Formula	System	Theory	Remark	⁶⁷Zn quadrupole coupling C_Q (eQV_zz/h) [MHz]
a-InGaZnO4 (cooling rate 3 K/ps)	Zn atom (bonded to 4 O at 1.92 to 2.04 Å), undefected host, quenched structure no. 3	HSE06 on r²SCAN geometries	such values missed their lab check; a learned potential made the glass	-24.6